First-principles data

r²SCAN gives MgZnS₂ [P3m1] a maximum squared thickness-shear coupling factor of 3.7 %, a thin-film piezo coefficient e31f (max.) of 0.36 C/m2 and an energy harvesting figure of merit in the optimum orientation of 1.9 GPa.
r2SCAN+U and HSE06 gives Ca₂CrVO₇ [Cm] a maximum squared thickness-shear coupling factor of 3.1 %, a thin-film piezo coefficient e31f (max.) of 0.42 C/m2 and an energy harvesting figure of merit in the optimum orientation of 1.9 GPa.